DFT results

PtIn4 [P4/mmm] / r2SCAN meta-GGA / unscreened plasma energy of free electrons 6.90 eV / least unscreened plasma energy over polarisations 6.76 eV / lowest plasmon 11.68 eV / plasmonic quality −ε1/ε2 at 633 nm 0.48 / sunlight absorbed by an opaque piece 28 % / daylight through a 10 nm film 22 %
CaAu2ZnGa [I-4m2] / r2SCAN meta-GGA / unscreened plasma energy of free electrons 6.33 eV / least unscreened plasma energy over polarisations 5.50 eV / lowest plasmon 11.10 eV / plasmonic quality −ε1/ε2 at 633 nm 1.2 / sunlight absorbed by an opaque piece 25 % / daylight through a 10 nm film 31 %
Sc2Ni3RhSi4 [P-4m2] / r2SCAN meta-GGA / unscreened plasma energy of free electrons 4.55 eV / least unscreened plasma energy over polarisations 4.14 eV / lowest plasmon 18.71 eV / sunlight absorbed by an opaque piece 45 % / daylight through a 10 nm film 29 % / width of hyperbolic range 0.00 eV
Sc4Au5Zn [P4/mmm] / r2SCAN meta-GGA / unscreened plasma energy of free electrons 4.71 eV / least unscreened plasma energy over polarisations 3.56 eV / lowest plasmon 11.96 eV / plasmonic quality −ε1/ε2 at 633 nm 0.19 / sunlight absorbed by an opaque piece 40 % / daylight through a 10 nm film 35 %
Ca2Pt4Ga3Si [P-4m2] / r2SCAN meta-GGA / unscreened plasma energy of free electrons 4.01 eV / least unscreened plasma energy over polarisations 2.88 eV / lowest plasmon 13.76 eV / plasmonic quality −ε1/ε2 at 633 nm 0.70 / sunlight absorbed by an opaque piece 33 % / daylight through a 10 nm film 30 %
Ca6PtAg [Amm2] / r2SCAN meta-GGA / unscreened plasma energy of free electrons 3.15 eV / least unscreened plasma energy over polarisations 2.86 eV / lowest plasmon 9.16 eV / plasmonic quality −ε1/ε2 at 633 nm 1.4 / sunlight absorbed by an opaque piece 30 % / daylight through a 10 nm film 56 %
LaAg2SnGe [I4mm] / r2SCAN meta-GGA / unscreened plasma energy of free electrons 4.03 eV / least unscreened plasma energy over polarisations 3.67 eV / lowest plasmon 12.23 eV / interband onset 0.33 eV / sunlight absorbed by an opaque piece 46 % / daylight through a 10 nm film 26 %
Hf6RuZn [I4/mmm] / r2SCAN meta-GGA / unscreened plasma energy of free electrons 3.02 eV / least unscreened plasma energy over polarisations 2.93 eV / lowest plasmon 17.13 eV / plasmonic quality −ε1/ε2 at 633 nm 0.02 / sunlight absorbed by an opaque piece 40 % / daylight through a 10 nm film 21 %
PdIn2 [Fm-3m] / r2SCAN meta-GGA / unscreened plasma energy of free electrons 8.20 eV / lowest plasmon 11.90 eV / plasmonic quality −ε1/ε2 at 633 nm 1.3 / sunlight absorbed by an opaque piece 22 % / daylight through a 10 nm film 36 % / mean interband ε2 from 800 to 2500 nm 18
YGa2Al [P4/mmm] / r2SCAN meta-GGA / unscreened plasma energy of free electrons 6.71 eV / lowest plasmon 14.48 eV / plasmonic quality −ε1/ε2 at 633 nm 0.18 / sunlight absorbed by an opaque piece 32 % / daylight through a 10 nm film 11 % / width of hyperbolic range 0.00 eV
Sr3Fe2GaO9 [P-3m1] / r2SCAN+U / unscreened plasma energy of free electrons 1.77 eV / least unscreened plasma energy over polarisations 1.51 eV / lowest plasmon 4.28 eV / width of clear window above plasmon 0.00 eV / sunlight absorbed by an opaque piece 66 % / daylight through a 10 nm film 65 %
AuTi2S4 [Fd-3m] / r2SCAN meta-GGA / unscreened plasma energy of free electrons 2.02 eV / lowest plasmon 19.20 eV / sunlight absorbed by an opaque piece 62 % / daylight through a 10 nm film 39 % / mean interband ε2 from 800 to 2500 nm 11